Calculations on Mn₂B [I4/mcm] (at 8 GPa) with LAK yield an electronic DOS in a window of about ±0.2 eV centered on the Fermi energy of 0.741 states/eV per atom.
Calculations on Cu₅In [C2/m] with WC yield an electronic DOS in a window of about ±0.2 eV centered on the Fermi energy of 0.310 states/eV per atom.
Calculations on InGeTe2 [R-3m] (-1.5% biaxial strain in the (0001) plane) with BEEF-vdW yield an electronic DOS in a window of about ±0.2 eV centered on the Fermi energy of 0.455 states/eV per atom, an average electron speed at the Fermi level of 6.684 10⁵ m/s and a mean in-plane stress σ∥ (positive = tensile) of -0.882 GPa.
Calculations on MoNi₂Al₃ [P4/mmm] with HSE03+SOC yield an electronic DOS in a window of about ±0.2 eV centered on the Fermi energy of 0.295 states/eV per atom.
Calculations on In2Al3AsBi4 [R3m] with DFT (LDA) yield an electronic DOS in a window of about ±0.2 eV centered on the Fermi energy of 0.095 states/eV per atom.
Calculations on PtPdAl₂ [Fm3̄m] with AM05 yield an electronic DOS in a window of about ±0.2 eV centered on the Fermi energy of 0.325 states/eV per atom and an average electron speed at the Fermi level of 9.858 10⁵ m/s.
With r²SCAN+SOC, we obtain for Y2TeS [R3m] (remark: doubtful: the average over energy may be far from the value at the Fermi level itself, and can even change the other way) an electronic DOS in a window of about ±0.2 eV centered on the Fermi energy of 0.174 states/eV per atom.
With DFT-HSE06, we obtain for Mg₂Sc₂Cu [I4/mmm] an electronic DOS in a window of about ±0.2 eV centered on the Fermi energy of 0.412 states/eV per atom, an isotropic shear modulus μ (Hill approximation) of 36.29 GPa, a VRH Young's modulus of 89.54 GPa, an elastic stiffness coefficient c11 of 110.6 GPa, an elastic stiffness coefficient c12 of 26.11 GPa and an elastic stiffness coefficient c13 of 44.88 GPa.